First-principles data

BaSe3 (P-421m), +1.5% biaxial strain in the (001) plane | vdW-DF-cx (remark: without LO-TO splitting) | top zone-centre optical mode: 222 cm⁻¹
TiS2 (P-3m1), +2.4% uniaxial strain along [1-100] | DFT (LDA) (remark: without LO-TO splitting) | top zone-centre optical mode: 386 cm⁻¹
CdZnSSe (P3m1, no. 156) | Stillinger-Weber (force field) (remark: without LO-TO splitting) | top zone-centre optical mode: 425 cm⁻¹
rock-salt TiN (Fm-3m), -2% uniaxial strain along [001] | GFN1-xTB (tight binding) (remark: without LO-TO splitting) | top zone-centre optical mode: 342 cm⁻¹